First-principles data

Calculations on an O atom (neighbours Ga at 1.81 Å (which has 4 O), Ga at 1.89 Å (5 O), In at 2.16 Å (6 O)) in a-InGaO (In:Ga = 1:1) (pristine, quenched model 3, 1 eV broadening, energies calibrated against the measured ZnO peak) with r2SCAN with half a core hole (remark: such values missed their lab check; a learned potential made the glass) yield an onset of the O K-edge absorption (where the cross-section reaches 0.25 Mb) of 532.82 eV, a centroid of the O K-edge absorption (over 528 to 548 eV) of 539.07 eV, a peak energy of the O K-edge absorption (1st of 2 peaks) of 535.7 eV and a peak energy of the O K-edge absorption (2nd of 2 peaks) of 539.6 eV.
With RPBE + Boltzmann transport, we obtain for hexagonal InPdLu in #189 (remark: the same calculation in r2SCAN missed its lab check) a phonon-limited resistivity at 295 K (along a) of 56.5 μΩ cm, a phonon-limited resistivity at 295 K (along c) of 25.7 μΩ cm and a phonon-limited resistivity at 295 K (averaged over directions) of 40.4 μΩ cm.
Calculations on gaseous SnH3(NiPr2) (name: (diisopropylamido)trihydridotin) with binary-encounter-Bethe (BEB) theory on Hartree-Fock orbitals with an ωB97M-V threshold (remark: not checked against measurements) yield a total electron-impact ionization cross section at 8 eV of 0.0822 Å², a total electron-impact ionization cross section at 10 eV of 0.508 Å², a total electron-impact ionization cross section at 12 eV of 0.942 Å², a total electron-impact ionization cross section at 15 eV of 2.99 Å², a total electron-impact ionization cross section at 20 eV of 8.15 Å² and a total electron-impact ionization cross section at 30 eV of 15.7 Å².
Calculations on 2H-MoSe<sub>2</sub> (P63/mmc) with a substitutional N_Se density of 6.7×10²⁰ cm⁻³ (2.08% of the Se sublattice) (bulk layered material, ordered neutral dopants, lattice constants fixed at pristine r2SCAN+rVV10 values, SOC neglected) with TASK on r2SCAN+rVV10 geometries (remark: not checked against measurements; its carriers are neither clearly free nor bound) yield a shift on doping of the lowest level into which the conduction band edge splits (minority spin) of -0.034 eV, a spectral weight of the lowest level into which the conduction band edge splits (minority spin) of 16 %, a shift on doping of the second-lowest level into which the conduction band edge splits (minority spin) of 0.055 eV, a spectral weight of the second-lowest level into which the conduction band edge splits (minority spin) of 55 %, a shift on doping of the third-lowest level into which the conduction band edge splits (minority spin) of 0.127 eV and a spectral weight of the third-lowest level into which the conduction band edge splits (minority spin) of 13 %.
Calculations on perovskite-type CaTiO<sub>3</sub> in which lanthanum replaces 2 of the calcium atoms and gallium replaces 2 of the titanium atoms in 8 formula units (single quasirandom supercell, fully relaxed at zero pressure, Pm phase, pseudocubic lattice parameters a ≤ b ≤ c) with PBEsol on r2SCAN+rVV10 geometries (remark: not checked against measurements) yield a mean Born effective charge of O along a of -2.93 e, a mean Born effective charge of O along b of -2.93 e and a mean Born effective charge of O along c of -2.88 e.
With rev-vdW-DF2//r2SCAN+rVV10, we obtain for the reaction MoCl5 → MoCl5* (between the inhibitors) at a full inhibitor layer of acetic acid (bound by AcOH + OH* → C2H3O2* + H2O; 5.7 per nm²), less one molecule per cell, on wurtzite CoO(0001) with 5.7 bridging OH per nm² (a model of cobalt's native oxide) (1.40 nm² cell) (remark: not checked against measurements; its electronic state is in doubt; this method nearly closes the oxide's gap) a reaction energy (from the separated reactants to the adsorbed products) of -1.79 eV.
With r2SCAN, we obtain for slip by 1/3[11-20] on the (0001) plane in hexagonal TiB<sub>2</sub> in #191 (cut between adjacent atomic planes with a spacing of 1.61 Å) (remark: not checked against measurements) a unstable stacking fault energy (relaxed only along the normal) of 3774 mJ/m², a fraction of the slip at the energy's maximum (relaxed only along the normal) of 0.5 and a greatest restoring stress (relaxed only along the normal) of 44.35 GPa.
With HSE06-D3(BJ)//r2SCAN+rVV10, we obtain for (cyclopentadienyl)tris(dimethylamido)hafnium adsorbed on a full inhibitor layer of hexanethiol (bound by HexSH + OH* → C6H13S* + H2O; 4.2 per nm²), less one molecule per cell, on non-crystalline HfO<sub>2</sub> with 6.7 surface OH groups per square nanometer (slab cell with a surface area of 1.19 nm²) (remark: not checked against measurements; one patch of a glass that a learned potential made; the reference layer relaxed to a lower form) a molecular adsorption energy (negative if bound) of -0.94 eV.
Calculations on an Os dopant on an Al site (Os<sub>Al</sub>) in alpha-Al<sub>2</sub>O<sub>3</sub> in #167 (M<sub>tot</sub> = 1 μ_B at q = -2, M<sub>tot</sub> = 0 μ_B at q = -3) with HISS (remark: one charge is never the lowest (negative U); a lower electronic state was found; such values missed their lab check) yield a relaxation energy (charge -2, from the geometry of charge -3) of 3.00 eV and a relaxation energy (charge -3, from the geometry of charge -2) of 3.15 eV.
With ωB97M-V//PBE0-D3(BJ), we obtain for the gas-phase reaction TaCp(CO)4 → TaCp(CO)3 + CO (remark: not checked against measurements; a ground state's spin is unsure) a reaction enthalpy at 298 K of 178.3 kJ/mol.
Calculations on SiCl3F adsorbed on Si-terminated NiSi2(111) with detailed balance with unit sticking on rev-vdW-DF2 (remark: this method missed its lab check on binding energies) yield a log10 of the desorption rate constant in s⁻¹ (200 °C) of 12.5, a log10 of the desorption rate constant in s⁻¹ (300 °C) of 13.1 and a log10 of the desorption rate constant in s⁻¹ (400 °C) of 13.4.
Calculations on the gas-phase reaction AlH2(EtCp) → AlH + cyclo[C(CH2CH3)CHCH2CHCH] with transition-state theory on ωB97M(2)//PBE0-D3(BJ) with Lindemann falloff (remark: the same calculation in ωB97M-V missed its lab check on main-group rates; a bond opens before this saddle, over an unknown barrier) yield a log10 of an upper bound on the rate constant in s⁻¹ (300 °C, in 100 Pa of N2) of -5.8.
Calculations on a N dopant on an O site (N<sub>O</sub>) in rutile SnO<sub>2</sub> in #136 (charge +2, spin 1/2, about C1 symmetry, nucleus: Sn with 6 O at 2.04 to 2.09 Å, 4.31 Å from the atom with the most spin) with HSE06 (remark: this charge is never the stable one; the isotropic part lacks core polarization) yield an isotropic ¹¹⁹Sn hyperfine coupling a of 20.8 MHz and an axial ¹¹⁹Sn hyperfine coupling b (A∥ = a + 2b) of 0.50 MHz.
Calculations on the etch step Br2(g) → Br (held as an anion, near the surface but with no covalent bond to it) + Br (on its neighbour Si and the site's own Si), with the surface's Si-Si (the named bond) parted (the first reaction of Br2 near the Si-Si back bond of (*Si)2SiBr2; once the site has reacted with 1 Br2) on Si(100)-(2×1) passivated with one Br per dimer atom (two per dimer) (A = 1.18 nm² per surface cell) with RPBE//r2SCAN+rVV10 (remark: not checked against measurements; includes the strain of a crowded layer; one ligand starts as a bridge to another atom) yield an adsorption energy before reaction (negative if bound) of 0.06 eV and a reaction energy (from the separated reactants to the product) of 1.99 eV.
With RPBE//rev-vdW-DF2, we obtain for Mo/N-terminated β-Mo<sub>2</sub>N(001) with adsorbed MoO<sub>2</sub>(HBr)(NH) (remark: the same calculation in rev-vdW-DF2 missed its lab check; some starts fell apart, so it may be short-lived) a formation energy (against Mo(s), HBr(g), NH3(g), H2O(g) and H2(g)) of -1.42 eV.
Calculations on Ge on Sb's site in zinc-blende GaSb in F-43m (charge -1, no free-carrier scattering) with PBEsol (partly with r2SCAN force constants) + T-matrix and Boltzmann transport (remark: the same calculation in r2SCAN missed its lab check on dopants that give free carriers; the defect's scattering is probably a little low; the host's gap nearly or wholly closes in this functional) yield a threshold defect concentration (lowering the lattice thermal conductivity at 300 K by 10%) of 6.3e+19 cm⁻³ and a threshold defect concentration (lowering the lattice thermal conductivity at 300 K by 50%) of 9.5e+20 cm⁻³.